DFT results

## gas-phase dissociative ionization e⁻ + FeCpCl(CO)2 → FeCp(CO)2 + Cl⁺ + 2 e⁻
r²SCAN-D4//ωB97X-D3(BJ) results
remark: not checked against measurements
thermochemical threshold energy at 0 K: 16.01 eV

## gas-phase dissociative ionization e⁻ + Si(iBu)Cl2 → SiCl2⁺ + iBu + 2 e⁻
r²SCAN-D4//ωB97X-D3(BJ) results
remark: not checked against measurements
thermochemical threshold energy at 0 K: 11.35 eV

## reaction CFI(g) + e⁻ → CF⁺(g) + I⁻(g) + e⁻
r²SCAN-D4//ωB97X-D3(BJ) results
remark: not checked against measurements
thermochemical threshold energy at 0 K: 8.54 eV

## gas-phase reaction e + TiCl3(NSi2H6) → TiCl2(NSi2H6)⁺ + Cl + 2e with rearrangement of the fragment ion
PBE0-D3(BJ)//ωB97X-D3(BJ) results
remark: not checked against measurements
thermochemical threshold energy at 0 K: 11.30 eV

## gas-phase dissociative electron attachment e⁻ + RhCp(C4H6) → Rh(C4H6)⁻ + Cp, ligand: butadiene
B2GP-PLYP-D3(BJ)//ωB97X-D3(BJ) results
remark: not checked against measurements; a ground state's spin is unsure
thermochemical threshold energy at 0 K: 4.01 eV

## ionizing electron–GaO(OH) collision in the gas phase that yields the GaO cation, a neutral OH fragment and 2 free electrons
CCSD(T)//ωB97X-D3(BJ) results
remark: not checked against measurements
thermochemical threshold energy at 0 K: 13.89 eV

## gas-phase dissociative ionization e⁻ + Ni(CO)3(CNMe) → Ni(CO)2(CNMe)⁺ + CO + 2 e⁻, CNMe: methyl isocyanide
B2GP-PLYP-D3(BJ)//ωB97X-D3(BJ) results
remark: not checked against measurements; the double hybrid and the other functionals disagree
thermochemical threshold energy at 0 K: 10.17 eV

## the gas-phase dissociative ionization e⁻ + NiCl2(NCMe) → NiCl(NCMe) + Cl⁺ + 2 e⁻, NCMe: acetonitrile
ωB97M-V//ωB97X-D3(BJ) results
remark: not checked against measurements; the double hybrid and the other functionals disagree
thermochemical threshold energy at 0 K: 15.94 eV

## gas-phase ion-pair formation e⁻ + Ru(dmbd)(CO)3 → Ru(dmbd)(CO)2⁻ + CO⁺ + e⁻, dmbd: 2,3-dimethylbutadiene
B2GP-PLYP-D3(BJ)//ωB97X-D3(BJ) results
remark: not checked against measurements
thermochemical threshold energy at 0 K: 14.65 eV

## gas-phase EI fragmentation pathway RhOF2 + e⁻ → RhF2 + O⁺ + 2e⁻
ωB97M-V//ωB97X-D3(BJ) results
remark: not checked against measurements
thermochemical threshold energy at 0 K: 16.57 eV

## MgH + H⁻ channel of DEA to gaseous MgH2
PBE0-D3(BJ)//ωB97X-D3(BJ) results
remark: not checked against measurements
thermochemical threshold energy at 0 K: 2.20 eV

## dissociative ionization channel e⁻ + Ru(OAc) → OAc⁺ + Ru + 2e⁻ (gas phase, rearranged cation)
B2GP-PLYP-D3(BJ)//ωB97X-D3(BJ) results
remark: not checked against measurements; an atom's spin-orbit lowering may be too small
thermochemical threshold energy at 0 K: 11.24 eV

## the gas-phase dissociative electron attachment e⁻ + MoCp2Me → MoCpMe + Cp⁻
B2GP-PLYP-D3(BJ)//ωB97X-D3(BJ) results
remark: not checked against measurements
thermochemical threshold energy at 0 K: 2.60 eV

## reaction PdF4(g) + e⁻ → PdF3⁺(g) + F(g) + 2e⁻
r²SCAN-D4//ωB97X-D3(BJ) results
remark: not checked against measurements; a ground state's spin is unsure
thermochemical threshold energy at 0 K: 14.52 eV

## gas-phase EI fragmentation pathway SnH2(NH2) + e⁻ → SnH(NH2) + H⁺ + 2e⁻
PBE0-D3(BJ)//ωB97X-D3(BJ) results
remark: not checked against measurements
thermochemical threshold energy at 0 K: 15.13 eV

## gas-phase ion-pair formation e⁻ + MoCl5(NHMe) → MoCl4(NHMe)⁺ + Cl⁻ + e⁻
B2GP-PLYP-D3(BJ)//ωB97X-D3(BJ) results
remark: not checked against measurements
thermochemical threshold energy at 0 K: 6.48 eV

## the gas-phase dissociative electron attachment e⁻ + AlMe(iBu) → Al(iBu) + CH3⁻
r²SCAN-D4//ωB97X-D3(BJ) results
remark: not checked against measurements
thermochemical threshold energy at 0 K: 2.21 eV

## the gas-phase dissociative ionization e⁻ + Cr(CO)3 → Cr(CO)2⁺ + CO + 2 e⁻
CCSD(T)//ωB97X-D3(BJ) results
remark: not checked against measurements; a large triples correction; a ground state's spin is unsure
thermochemical threshold energy at 0 K: 6.66 eV

## dissociative electron attachment to gas-phase LiF producing Li⁻ and F
r²SCAN-D4//ωB97X-D3(BJ) results
remark: not checked against measurements
thermochemical threshold energy at 0 K: 5.30 eV

## the gas-phase dissociative ionization e⁻ + CoF2(OH) → CoF2 + OH⁺ + 2 e⁻
PBE0-D3(BJ)//ωB97X-D3(BJ) results
remark: not checked against measurements
thermochemical threshold energy at 0 K: 15.07 eV

## gas-phase dissociative electron attachment e⁻ + Al(acac) → Al + acac⁻, acac: acetylacetonato
ωB97M-V//ωB97X-D3(BJ) results
remark: not checked against measurements
thermochemical threshold energy at 0 K: 2.50 eV

## the gas-phase dissociative electron attachment e⁻ + MnCl2 → MnCl⁻ + Cl
PBE0-D3(BJ)//ωB97X-D3(BJ) results
remark: not checked against measurements
thermochemical threshold energy at 0 K: 3.27 eV

## gas-phase dissociative electron attachment e⁻ + GeMe(vinyl) → GeMe + C2H3⁻
B2GP-PLYP-D3(BJ)//ωB97X-D3(BJ) results
remark: not checked against measurements
thermochemical threshold energy at 0 K: 2.63 eV

## the gas-phase dissociative electron attachment e⁻ + BBr2 → BBr⁻ + Br
PBE0-D3(BJ)//ωB97X-D3(BJ) results
remark: not checked against measurements
thermochemical threshold energy at 0 K: 2.73 eV

## gas-phase dissociative ionization e⁻ + RhCp(CO)(CNMe) → Rh(CO)(CNMe) + Cp⁺ + 2 e⁻, CNMe: methyl isocyanide
B2GP-PLYP-D3(BJ)//ωB97X-D3(BJ) results
remark: not checked against measurements
thermochemical threshold energy at 0 K: 12.02 eV

## ZnBr + F⁻ channel of DEA to gaseous ZnFBr
PBE0-D3(BJ)//ωB97X-D3(BJ) results
remark: not checked against measurements
thermochemical threshold energy at 0 K: 1.73 eV

## gas-phase ion-pair formation e⁻ + acnac → CH3C(O)CHC(CH3)N⁺ (rearranged) + CH3⁻ + e⁻, parent molecule: the neutral radical of the 4-methylamino-3-penten-2-onato ligand
CCSD(T)//ωB97X-D3(BJ) results
remark: not checked against measurements
thermochemical threshold energy at 0 K: 8.84 eV

## reaction AsClBr2(g) + e⁻ → AsClBr⁺(g) + Br⁻(g) + e⁻
PBE0-D3(BJ)//ωB97X-D3(BJ) results
remark: not checked against measurements
thermochemical threshold energy at 0 K: 7.86 eV

## gas-phase dissociative electron attachment e⁻ + MoO(acac) → Mo(acac) + O⁻, acac: acetylacetonato
PBE0-D3(BJ)//ωB97X-D3(BJ) results
remark: not checked against measurements; a ground state's spin is unsure
thermochemical threshold energy at 0 K: 5.65 eV

## the gas-phase dissociative electron attachment e⁻ + BHCl2 → BCl2 + H⁻
r²SCAN-D4//ωB97X-D3(BJ) results
remark: not checked against measurements
thermochemical threshold energy at 0 K: 3.53 eV

## gas-phase dipolar dissociation e⁻ + HfCl(NH3) → HfCl⁻ + NH3⁺ + e⁻
ωB97M-V//ωB97X-D3(BJ) results
remark: not checked against measurements
thermochemical threshold energy at 0 K: 10.85 eV

## gas-phase dissociative ionization e⁻ + CoCl2(py) → CoCl2 + pyridine⁺ + 2 e⁻, py: pyridine
PBE0-D3(BJ)//ωB97X-D3(BJ) results
remark: not checked against measurements
thermochemical threshold energy at 0 K: 10.28 eV